First-principles data

Calculations on rubidium hexafluorostannate (P-3) (shear strain of +1.8% between the [0001] and [1-100] directions) with DFT-PBE yield a mean electron effective mass of 0.71 electron masses.
With DFT (r2SCAN), we obtain for Sn3GeS4 (Cm) a mean electron effective mass of 0.28 electron masses.
With DFT-PBE, we obtain for Pb2HfZrO6 (P4/mmm) (on the lattice of Pb2HfTiO6) a mean electron effective mass of 0.26 electron masses.
With DFT (LDA), we obtain for Cs2PbGeI6 (P4/mmm) a mean electron effective mass of 0.16 electron masses.